Simulation summary

rev-vdW-DF2 predicts that Ru(PhEt)(chd) adsorbed on Ru(10-11) (PhEt: ethylbenzene, chd: 1,3-cyclohexadiene) has a shortest interfacial C–Ru bond, adsorbate C to surface Ru of 2.20 Å, a longest carbon-carbon bond length in the adsorbate of 1.54 Å and a maximum Ru–C bond distance in the adsorbate of 2.33 Å.
LAK + Landauer transport predicts that Cu substituting for Al at the Σ5 (310)[001] symmetric tilt grain boundary in CsCl-type RuAl (3.55 solute atoms per nm²) (remark: the same calculation in r2SCAN missed its lab check on pure metals' clean boundaries; may not be converged) has a change in specific resistance relative to the clean grain boundary of 0.33 fΩ m², a RA of 2.90 fΩ m², a R̄ of 79.1 % and an areal Landauer conductance of 0.2722 ×10¹⁵ S/m².
harmonic transition-state theory on r²SCAN+rVV10//rev-vdW-DF2 gives the reaction Mo((CH3)3CN)2Cl* → Mo((CH3)3CN)2* + Cl* on Mo(110) (remark: the same calculation in rev-vdW-DF2 missed its lab check on barriers; a ligand is bound by another atom than usual; the barrier may be too low, as DFT didn't follow the whole path) a log10 kb (s⁻¹ per site, unit coverages) at 300 °C of 2.0.
ωB97M-V/C-PCM//B3LYP-D4 gives the cleavage of the Si–O bond by aqueous HF2⁻ in the Si(OSiH3)3-OH cluster model of SiO2 (1 M etchant, 3 more waters treated explicitly, associative channel) (remark: this method missed its lab check; the change with temperature is unreliable) a per-bond log10 TST rate (rate in s⁻¹) for 1 M etchant at T = 80 °C of 3.4.
DFT-r2SCAN gives TaN (tantalum nitride) (space group P-6m2) (WC-type, [2-1-10] tension under a constant hydrostatic tensile stress of 2 GPa, other stress components relaxed, stress and strain relative to the hydrostatic state) a strain enthalpy at 1% tensile strain of 1.9 meV per atom, a strain enthalpy at 2.5% tensile strain of 11.7 meV per atom, a strain enthalpy at 5% tensile strain of 45.1 meV per atom, a strain enthalpy at 7.5% tensile strain of 96.7 meV per atom, a strain enthalpy at 10% tensile strain of 163.1 meV per atom and a strain enthalpy at 12.5% tensile strain of 241.4 meV per atom.
scalar-relativistic ωB97M-V predicts that an isolated pair of neutral Cu and Cs atoms (lowest electronic state found, relative to the separate atoms) (remark: not checked against measurements) has a V(r = 0.8 Å) of 444.4 eV, a V(r = 0.9 Å) of 267.5 eV, a V(r = 1 Å) of 163.6 eV, a V(r = 1.1 Å) of 102.5 eV, a V(r = 1.2 Å) of 65.70 eV and a V(r = 1.3 Å) of 42.69 eV.
HSE06 on r²SCAN geometries predicts that an O atom (neighbours Zn at 2.00 Å (which has 4 O), In at 2.11 Å (5 O), In at 2.17 Å (5 O), In at 2.26 Å (4 O); 2.55 Å from the defect) at an O vacancy holding one H (charge 0; as H on metal; the missing O was bonded to 2 In and 2 Zn; nearest metals In at 1.8 Å, In at 2.0 Å, In at 2.5 Å, Zn at 2.5 Å and Zn at 2.8 Å) in amorphous In-Ga-Zn oxide (In:Ga:Zn = 5:1:6) (remark: a learned potential made the glass; it may ionize in a larger cell; this form is never the stable one in HSE06) has a s-projected atomic spin population (PAW sphere) of 0.005 electrons and a np↑ − np↓ within the atomic PAW sphere of 0.042 electrons.
HSE06-D3(BJ)//r²SCAN+rVV10 gives the reaction C2H5* → H* + C2H4(g) (β-hydride elimination; the group's β H atom goes to a surface Ge atom that is two bonds from its site) at the two atoms of one dimer (Ge-C2H5 and Ge-H) on otherwise clean Si(001)-(2×1) with a Ge top layer (2.36 nm² surface cell) (remark: not checked against measurements; a state with two lone dangling bonds may have a lower, spin-polarized form; its electronic state is in doubt) a ΔE_rxn (separated products) of 2.10 eV and a product desorption energy of 0.67 eV.
DFT-r2SCAN predicts that a carbon–vacancy defect pair (C_O–V_O) in ordered Hf0.5Zr0.5O2 (space group Pc) (polar orthorhombic phase, Hf and Zr in alternate (001) planes, charge 0, on the O site with 2 Zr at 2.03 to 2.16 Å and 1 Hf at 2.13 Å and the O site with 2 Zr at 2.04 to 2.16 Å and 1 Hf at 2.13 Å, atom: C with 2 Zr at 2.11 to 2.18 Å, 2 Hf at 2.20 to 2.32 Å and 2 O at 2.63 to 2.67 Å, part of the defect) has a ground-state q_Bader(C) of -1.93 e.
DFT-PBEsol predicts that the bcc W Σ3[1-10](774)/(558) ATGB (remark: the same calculation in r2SCAN missed its lab check) has a γGB of 2.385 J m-2.
HSE06 on r²SCAN geometries predicts that a Zn atom (bonded to 4 O; 3.62 Å from the defect) at an O vacancy holding one H (charge +1; as H on metal; the missing O was bonded to 1 In, 1 Ga and 2 Zn; nearest metals Ga at 1.8 Å, Zn at 1.9 Å, In at 2.4 Å, Zn at 2.6 Å and Ga at 3.6 Å) in amorphous In-Ga-Zn oxide (In:Ga:Zn = 1:3:2) (remark: such values missed their lab check; a learned potential made the glass) has a zinc-67 quadrupolar coupling C_Q of 17.9 MHz.
r²SCAN+rVV10 predicts that the etch step *AlF + *NH + HF(g) + HF(g) → *AlF-F + *NH-H + HF(g) (HF splitting its H-F bond over AlF and NH, with a second HF as the proton's relay) on F/H-terminated AlN(10-10) (one F per surface Al, one H per surface N) (0.93 nm² surface cell) has an Al–F distance of the newly created bond at the product geometry of 1.75 Å and a N–H distance of the newly created bond at the product geometry of 1.04 Å.
DFT-HSE06 gives intralayer Se interstitial in free-standing monolayer 2H-WSe2 (remark: the same atoms are lower as another defect; not checked against measurements) a ΔEf (q = 0, solid Se reference) of 6.38 eV, an E_f (q = 0, W-rich) of 7.35 eV and an E_f (q = 0, Se-rich) of 6.38 eV.
DFT-HSE06 predicts that an oxygen–oxygen defect pair (O_i–O_i) in alpha-quartz silica (space group P3221) (charge -1, spin 1/2, about C1 symmetry, nucleus: O with 2 Si at 1.60 to 1.61 Å, 2.63 Å from the atom with the most spin) has an isotropic ¹⁷O HFCC of -4.42 MHz, a ¹⁷O anisotropic HFCC A_aniso (A∥ = A_iso + 2A_aniso) of -1.33 MHz, a ¹⁷O quadrupole coupling constant of -5.74 MHz, an asymmetry of the EFG tensor of 0.04, a N↑ − N↓ in the atom's Voronoi cell of 0.006 electrons and a s-projected spin magnetization within the atom's PAW sphere of 0.001 electrons.
RPA+rSE@PBEsol//r²SCAN+rVV10 predicts that GaMe3 adsorbed on a free monolayer of MoS2 (molecular adsorption, coverage 0.72 nm⁻²) (remark: not checked against measurements) has an adsorption energy (negative if bound) of -0.50 eV.
ωB97M-V//ωB97X-D3(BJ) predicts that the gas-phase dissociation Mg(NH2)(NEt2)⁺ → Mg(NEt2)⁺ (rearranged) + NH2 (remark: not checked against measurements) has a ΔE_diss(0 K) of 3.12 eV.